Computed values

formula; space group; system; functional; result
corundum (aluminium oxide); -; point defect Fe_Al, charge 0, spin 5/2, about C3 symmetry, nucleus: O with 3 Al at 1.84 to 1.97 Å and 1 Fe at 1.92 Å, 1.92 Å from the atom with the most spin, mean of 3 alike; DFT-HSE06; "isotropic ¹⁷O hyperfine coupling a -11.7 MHz; axial ¹⁷O hyperfine coupling b (A∥ = a + 2b) -2.60 MHz; quadrupole coupling eQVzz/h of ¹⁷O 2.16 MHz; field-gradient asymmetry η 0.54; net spin on the atom (in its Voronoi cell) 0.130 electrons; net s spin on the atom (in its PAW sphere) 0.007 electrons"
monoclinic hafnium dioxide; -; point defect W_Hf, charge +1, spin 1/2, about C1 symmetry, nucleus: O with 1 W at 1.91 Å and 2 Hf at 2.15 to 2.19 Å, 1.91 Å from the atom with the most spin; DD-PBE0 on HSE06 geometries; "isotropic ¹⁷O hyperfine coupling a 3.50 MHz; axial ¹⁷O hyperfine coupling b (A∥ = a + 2b) -6.01 MHz; quadrupole coupling eQVzz/h of ¹⁷O 2.65 MHz; net spin on the atom (in its Voronoi cell) 0.031 electrons"
indium gallium zinc oxide; P2/m, no. 10; (Li_Zn–Si_Ga) defect complex, Ga and Zn ordered in rows, charge +1, spin 1/2, about C1 symmetry, nucleus: O with 2 Ga at 1.86 to 2.08 Å and 2 Zn at 2.04 to 2.05 Å, 2.68 Å from the atom with the most spin; PBEsol on HSE06 geometries; "isotropic ¹⁷O hyperfine coupling a 1.40 MHz; axial ¹⁷O hyperfine coupling b (A∥ = a + 2b) -8.56 MHz; quadrupole coupling eQVzz/h of ¹⁷O -2.58 MHz; net spin on the atom (in its Voronoi cell) 0.049 electrons"
alpha-quartz silicon dioxide; -; point defect C_i, charge -1, spin 1/2, about C1 symmetry, nucleus: O with 2 Si at 1.61 to 1.63 Å, 2.87 Å from the atom with the most spin, the higher in isotropic coupling's size of 2 such; DD-PBE0 on HSE06 geometries; "isotropic ¹⁷O hyperfine coupling a -6.26 MHz; axial ¹⁷O hyperfine coupling b (A∥ = a + 2b) -3.10 MHz; quadrupole coupling eQVzz/h of ¹⁷O -5.13 MHz; net spin on the atom (in its Voronoi cell) 0.019 electrons"